Computed values

When the gas-phase dissociation SnF2Cl2 → SnFCl2 + F is calculated with ωB97M-V//ωB97X-D3(BJ) (remark: not checked against measurements), the bond dissociation energy at 0 K is 4.59 eV.
When Mn in an interstitial position (Mn_i) in zinc blende GeSi (an ordered alloy, in its lowest form at each charge) is calculated with DD-r2SCAN (remark: not checked against measurements), the relaxation volume (charge +1, Fermi level at the valence band top) is 9.0 Å³, the relaxation volume (charge +1, Fermi level at the conduction band bottom) is 6.4 Å³, the slope of the formation energy with tensile biaxial strain in the (001) plane (charge +1, Fermi level at the valence band top) is -63 meV/%, the slope of the formation energy with tensile strain under uniaxial stress along [110] (charge +1, Fermi level at the valence band top, minimum over orientations) is -36 meV/% and the slope of the formation energy with tensile strain under uniaxial stress along [110] (charge +1, Fermi level at the valence band top, maximum over orientations) is -26 meV/%.
When an intermediate of the gas-phase ligand exchange Cu(Me-amd) + Al(CH3)3 → Cu(CH3) + Al(Me-amd)(CH3)2 (singlet, with both the old and the new bonds; Me-amd: N,N'-dimethylacetamidinate) is calculated with PBE0-D3(BJ)//ωB97X-D3(BJ) (remark: not checked against measurements), the enthalpy at 298 K relative to the separated reactants is -250.9 kJ/mol.
When rock-salt MgO with 6 Be for Mg in 16 formula units (lowest arrangement found, stress-free, space group P1, pseudocubic axes a ≤ b ≤ c, single domain at 0 K and fixed strain) is calculated with DFT (LDA) (remark: the same calculation in r2SCAN+rVV10 missed its lab check; the rock-salt cell is probably only metastable; the rock-salt cell is far from its ideal form; r2SCAN+rVV10 misses the rise in permittivity seen in real (Be,Mg)O films), the mean static permittivity is 10.2, the static permittivity along a is 7.55, the static permittivity along b is 6.72 and the static permittivity along c is 16.4.
When an O vacancy near the interface of orthorhombic Hf0.5Zr0.5O2(100) on amorphous SiO2 (1.9 Å into the amorphous SiO2 from interface 1, at a site bonded to 2 Si) is calculated with TASK (remark: one site in one model; shallow levels aren't counted; the defect moves or rebonds away from this site; a nearby site is lower; a lower state of another sort isn't counted), the stable charge with the Fermi level at the VBM of orthorhombic Hf0.5Zr0.5O2 is 2 e and the stable charge with the Fermi level at the CBM of orthorhombic Hf0.5Zr0.5O2 is 0.00 e.
When a Zn atom (bonded to 4 O at 1.93 to 2.07 Å) in non-crystalline InGaZnO4 (defect-free, quenched sample 4) is calculated with DFT (r2SCAN) (remark: such values missed their lab check; a learned potential made the glass), the quadrupole coupling C_Q of ⁶⁷Zn is 17.1 MHz and the field-gradient asymmetry η is 0.44.
We ran HSE06-D3(BJ)//r2SCAN+rVV10 on the reaction Ni* + BF3(g) → [1 B in Ni's place, with 1 F adsorbed]* + NiF2(g) at a top Ni atom (originally bonded to 5 O) on bare NiO(100) surface (1.38 nm² cell) (remark: not checked against measurements) and found that its reaction energy of the conversion is 3.17 eV.
We ran optB88-vdW//rev-vdW-DF2 on Co2Zn11 (I-43m) (remark: not checked against measurements) and found that its formation energy is -0.08 eV per atom.
We ran rev-vdW-DF2 on Al(Me-amd) adsorbed on Co(0001) (Me-amd: N,N'-dimethylacetamidinate) (remark: this method missed its lab check) and found that its formation energy (against Al(s), CH4(g), NH3(g) and H2(g)) is 2.02 eV.
We ran optB88-vdW//rev-vdW-DF2 on the reaction CH3Br* → CH3* + Br* on N/Ti-terminated TiN(100) (remark: the same calculation in rev-vdW-DF2 missed its lab check) and found that its activation barrier from the adsorbed reactant is 0.29 eV and its energy of the transition state relative to the gas-phase reactant is -0.28 eV.
When CH3C(O)2CHC(CH3)O adsorbed on Ru(0001) is calculated with r2SCAN+rVV10//rev-vdW-DF2 (remark: the same calculation in rev-vdW-DF2 missed its lab check), the formation energy (against CH4(g), H2O(g) and H2(g)) is 4.42 eV.
When a substitutional Pd impurity at the Zn site (PdZn) in B4 OZn is calculated with r2SCAN with HSE06 band edges (remark: a further charge may be stable), the highest stable charge is 1 e.
When dissociative ionization of gas-phase CrO2F by electron impact to give CrO2⁺ + F + 2e⁻ is calculated with ωB97M-V//ωB97X-D3(BJ) (remark: not checked against measurements; the double hybrid and the other functionals disagree), the thermochemical threshold energy at 0 K is 14.65 eV.
We ran RPBE on vacancy-assisted diffusion of substitutional Ag on Mo sites in body-centered cubic Mo (path: the lowest for long-range travel) (remark: the same calculation in PBEsol missed its lab check) and found that its migration volume (positive if pressure raises the barrier) is 0.4 Å³, its slope of the migration barrier with tensile biaxial strain in the (110) plane (minimum over orientations) is -56 meV/%, its slope of the migration barrier with tensile biaxial strain in the (110) plane (maximum over orientations) is 54 meV/%, its slope of the migration barrier with tensile strain under uniaxial stress along [100] (minimum over orientations) is -8 meV/% and its slope of the migration barrier with tensile strain under uniaxial stress along [100] (maximum over orientations) is 5 meV/%.
When a Si atom (in a molecule with no bond to the surface; bonded to 3 H and N) of intact adsorbed SiH3(NiPr2) on α-cristobalite SiO2(101) with 4.9 single silanols per nm² (coverage 0.61 per nm²) is calculated with HSE06 ΔSCF on r2SCAN+rVV10 geometries (remark: not checked against measurements), the core-level Si 2p3/2 binding-energy shift (relative to Si bonded to 3 H and N in gaseous SiH3(NiPr2)) is 0.33 eV.
We ran optB88-vdW//rev-vdW-DF2 on decomposition of adsorbed W(C2H4)F5 to adsorbed WF5 and adsorbed C2H4 on the W(110) surface (remark: this method puts whole depositions too far uphill; a bond is so stretched that an adsorbate may be little more than its pieces) and found that its reaction energy (each species adsorbed separately) is -1.15 eV.
When a Ga atom (bonded to 5 O; to 4 O without the defect; 3.92 Å from the defect) at an O vacancy holding one H (charge -1; as H on metal; the missing O was bonded to 1 In, 1 Ga and 1 Zn; nearest metals Zn at 1.5 Å, Ga at 1.6 Å, In at 2.4 Å, Ga at 3.1 Å and Zn at 3.3 Å) in amorphous indium gallium zinc oxide with an atomic ratio of In:Ga:Zn = 1:3:2 is calculated with DFT (r2SCAN) (remark: such values missed their lab check; a learned potential made the glass; the structure isn't a minimum in HSE06; metals trap two of the electrons, and in HSE06 such forms are almost never as stable as charge +1; the sign means little, as η is near 1), the quadrupole coupling C_Q of ⁷¹Ga is 8.9 MHz and the field-gradient asymmetry η is 0.91.
We ran RPBE//rev-vdW-DF2 on the surface step IrCl(CO)3* + AlCl2* → Ir(CO)3* + AlCl3* on the Al/Ir-terminated (110) face of IrAl (remark: this method puts whole depositions too far uphill) and found that its reaction energy (each species adsorbed separately) is -0.76 eV.
When randomly distributed substitutional C on Si sites in Si2W (No. 139) (5.8 per 100 lattice sites, or 9% of the Si sites) is calculated with LDA on PBEsol geometries (remark: many defects may have changed form on relaxing; some light atoms bonded to each other), the density of states at the Fermi level is 0.19 states/(eV atom).
When solid Mo(C11H19N2)3(NMe2) (C11H19N2 has SMILES CC(C)(C)c1cc(C(C)(C)C)[n-]n1) (molecular crystal, space group P-1, 2 formula units per primitive cell, an ordered model of a disordered crystal) is calculated with r2SCAN+rVV10//rev-vdW-DF2 (remark: the same calculation in rev-vdW-DF2 missed its lab check on differences between like compounds), the static sublimation energy (no vibrations) is 172.9 kJ/mol and the sublimation enthalpy at 298 K (estimated as the static energy minus 2RT) is 168.0 kJ/mol.
When glide on (111) with slip vector 1/6[11-2] in SeZn (No. 216) (in the glide set, with 10×10²⁰ free holes per cm³) is calculated with LDA on r2SCAN geometries (remark: not checked against measurements), the unstable stacking fault energy (relaxed only along the normal) is 730 mJ/m² and the fault energy after the whole slip (relaxed only along the normal) is 24.1 mJ/m².
We ran DFT (PBEsol) on Hf0.25Zr0.75O2, polar orthorhombic Pca21 structure, O sublattice 1.56% vacant with no charge compensation (stress-free, one quasi-random Zr24Hf8O63 cell, uniform polarization reversal with the polar and spacer layers swapping roles) (remark: the same calculation in r2SCAN+rVV10 missed its lab check; real films switch at far lower fields) and found that its intrinsic coercive field from the path's steepest slope (forward) is 13.3 MV/cm and its intrinsic coercive field from the path's steepest slope (backward) is 10.6 MV/cm.
When Mg-doped polar orthorhombic ZrO2 (Pca2₁) with Mg on 3.12% of cation sites and charge-compensating vacancies on 1.56% of O sites ((001) film at +1% biaxial strain, one quasi-random Zr31MgO63 cell, uniform polarization reversal through the tetragonal structure) is calculated with HSE06 on r2SCAN+rVV10 geometries (remark: not checked against measurements), the switching barrier is 32.6 meV per formula unit.
We ran LDA on r2SCAN+rVV10 geometries on a freestanding HfO2 membrane with (001) faces and 6 cation layers, derived from the polar oIII polymorph (Pca2_1) (polar axis c, 1×2 cell, with 2 × (OH⁻ added on the positive face and H⁺ added on the negative face), doped with 1 Zr for Hf per 52 Å² cell, dopants in the outermost cation layer at the polarization's positive face) (remark: not checked against measurements) and found that its solution energy (taking up monoclinic ZrO2 and giving off monoclinic HfO2) is -0.090 eV per Zr.